crystal	case	method	remark	outward kinetic energy left to the OH once it has escaped (estimated after a recoil of 6.983 eV) [eV]	outward kinetic energy left to the OH once it has escaped (estimated after a recoil of 8.592 eV) [eV]
siloxane-bridged (0001) face of α-quartz SiO₂, starting bare, with an added HCl loading of 3.5 per nm²	recoil ejection of OH from the surface, kick along the outward normal to the group OH as a whole, which has 1 O-Si bond to the surface and whose O lies 0.72 Å below the highest atom, 1.44 nm² cell at 0 K	r2SCAN molecular dynamics	not checked against measurements	0.09	2.08